First-principles data

Formula & Case & Theory & Remark & Bader partial charge on the reacting O atom in the transition-state structure [e] & Bader partial charge on the reacting H atom in the transition-state structure [e] & Bader partial charge on the reacting Al atom in the transition-state structure [e] & Bader partial charge on the reacting C atom in the transition-state structure [e] \\
\hline
methylated amorphous SiO2 (a model of SiOCH), with 2.8 Si-CH3 and 1.4 OH per nm² & reaction O-H* + AlMe3 → O-AlMe2* + CH4 (AlMe3 = trimethylaluminium), 1.45 nm² cell & r2SCAN+rVV10 & one patch of a glass that a learned potential made; the slab may have a lower form & -1.57 & 0.54 & 2.42 & -0.67 \\